Compound & Symmetry & System & Functional & Remark & Result \\
\hline
W(110) with one threefold-site O atom per two top-layer W atoms (2×1 periodicity) & - & N atom (in C6H18N3Ti; bonded to 2 C and Ti; one of 2 alike) of the adsorbed product of the step Ti(NMe2)4 → Ti(NMe2)3* + NMe2*, coverage 0.88 per nm² & PBEsol ΔSCF on r2SCAN+rVV10 geometries & not checked against measurements; the product may have lower forms & N 1s BE shift vs. N bonded to 2 C and Ti in Ti(NMe2)4(g) (adsorbate-free surface WF added) 0.17 eV \\
polar orthorhombic (Pca21) HfO2 with Mg on 3.12% of the cation sites and compensating vacancies on 1.56% of the O sites & - & (001) film at +2% biaxial strain, one quasi-random Hf31MgO63 cell, uniform polarization reversal with the polar and spacer layers swapping roles & GGA-PBEsol & not checked against measurements & energy barrier for polarization reversal 16.8 meV per formula unit; energy difference between the reversed and initial states at fixed dopant positions 11.9 meV per formula unit; ½ΔP on switching, c-axis component 44.4 μC/cm2 \\
non-crystalline In–Ga–Zn oxide with [In]:[Ga]:[Zn] = 1:1:2 & - & O atom (neighbours In at 2.04 Å (which has 5 O), In at 2.12 Å (6 O), In at 2.23 Å (6 O), Zn at 2.25 Å (5 O); 3.05 Å from the defect) at an O vacancy (charge +2; the missing O was bonded to 2 In, 1 Ga and 1 Zn; nearest metals In at 2.3 Å, Zn at 2.5 Å, Ga at 2.8 Å, In at 2.8 Å and Ga at 3.0 Å) & r2SCAN ΔSCF & not checked against measurements; a learned potential made the glass; without the cell's charged background, about 0.2 eV higher per unit of positive charge & ΔE$_{B}$(O 1s) with respect to the pristine-film O average -0.24 eV \\
cubic yttrium oxide & Ia$\bar{3}$ & defect pair of substitutional Al on the Y site and substitutional N on the O site, charge +3, C1 symmetry, local vibrational mode: the 5th highest of 6 & r²SCAN & its lab check passed, but had no case like this & harmonic wavenumber ν̃ 658 1/cm; harmonic LVM frequency (defect nitrogen as ¹⁵N instead of ¹⁴N) 650 1/cm \\
aqueous redox couple [VOF$_{2}$(OH)(H$_{2}$O)]⁻/[VF$_{2}$(OH)$_{2}$(H$_{2}$O)$_{2}$]⁻, written as [VOF$_{2}$(OH)(H$_{2}$O)]⁻ + H$_{2}$O + H⁺ + e⁻ ⇌ [VF$_{2}$(OH)$_{2}$(H$_{2}$O)$_{2}$]⁻ & - & - & LC-ωPBE-D3(BJ)/SMD//B3LYP-D4 with no outer waters & the same calculation in ωB97M-V/SMD missed its lab check; the method's mean absolute error on like measurements is 0.44 V & standard reduction potential vs. SHE 0.07 V \\
H-terminated Ge(110) & - & reaction Si2H6(g) + H* → Si2H5* + H2(g) (exchange with a surface group; the molecule's Si atom gives one of its own H atoms to the leaving group, and takes the surface's) at a surface Ge atom, 1.36 nm² cell & rev-vdW-DF2//r2SCAN+rVV10 & not checked against measurements & transition-state energy relative to the adsorbed state 2.02 eV; transition-state energy relative to the separated reactants 1.78 eV; E$_{a}$,rev (from adsorbed products) 2.22 eV; overall barrier height, largest energy difference between any state and a later, higher one, counting desorption 2.02 eV \\
pristine In$_{0.5}$Ga$_{0.5}$As(110) & - & recoil ejection of As from the surface, kick along the outward normal to the As atom, which has 2 As-Ga and 1 As-In bonds to the surface and lies 0.18 Å below the highest atom, 1.46 nm² cell at 0 K, one trajectory after a recoil of 7.593 eV & r2SCAN molecular dynamics & - & ΔE$_{pot}$ at 138.56 fs 5.58 eV; ΔE$_{pot}$ at 174.14 fs 5.90 eV \\
zero-bias junction of FE ZrO$_{2}$(001) (Pca2_1) with Ti-terminated TiN(111) on both sides & - & 8 cation planes thick, rock-salt TiN strained to fit the film, abrupt single-domain model, polarization counted from cubic fluorite, with 1/2 F added for each outermost cation at its top interface, polarized toward the top interface & RPBE on r2SCAN+rVV10 geometries & not checked against measurements; a band edge is near the Fermi level in r2SCAN+rVV10, so carriers may spill into the film in the reference capacitor; electrons in the film probably pin an interface's barrier in the reference capacitor & electron barrier shift ΔΦ$_{e}$ at the upper interface (nonstoichiometric minus stoichiometric) 0.52 eV \\
non-crystalline In–Ga–Zn oxide with [In]:[Ga]:[Zn] = 2:1:2 & - & O atom (bonded to 1 In, 1 Ga and 2 Zn; 2.95 Å from the defect) at an O vacancy holding one H (charge +1; as H on metal; the missing O was bonded to 2 Ga and 1 Zn; nearest metals Ga at 1.7 Å, Zn at 2.1 Å, Ga at 2.8 Å, Zn at 2.9 Å and In at 3.4 Å) & LAK on r2SCAN geometries & such values missed their lab check; a learned potential made the glass; includes a lasting rearrangement of the glass; the sign means little, as η is near 1 & ¹⁷O quadrupolar coupling constant C_Q 2.21 MHz \\
rhombohedral lanthanum aluminate & - & substitutional Sr on the La site, net spin 1 μB at charge 0 and 0 μB at charge -1 & DD-r2SCAN & from an extrapolated curve; such barriers missed their lab check, and real ones can be far lower & classical h⁺ capture barrier (CCD curve crossing, q$_{initial}$ = -1) 0.02 eV; ΔE$_{b}$ for h⁺ capture (Marcus), initial charge state -1 0.04 eV \\
free-standing (100) slab of antipolar orthorhombic (Pbca) Hf$_{0.5}$Zr$_{0.5}$O$_{2}$ with 6 cation layers & - & indexed on a 10.0 × 5.2 × 5.1 Å cell, Hf and Zr in alternate planes, with 1 × (3 O replaced by 2 N) on each face per 27 Å² cell & HSE06 on r2SCAN+rVV10 geometries & this method missed its lab check; the k-mesh can miss a band edge & ionisation energy I from bulk E$_{v}$ at the face with higher E$_{vac}$ 8.22 eV; ionization energy from the bulk VBM at the surface with the lower vacuum level 6.76 eV \\
diamond (carbon) & - & substitutional Sc impurity, charge 0, spin 1/2, about Cs symmetry, nucleus: C with 4 C at 1.46 to 1.56 Å, 1.46 Å from the atom with the most spin, mean of 2 alike & r2SCAN on HSE06 geometries & - & Voronoi atomic spin population ρ -0.002 electrons \\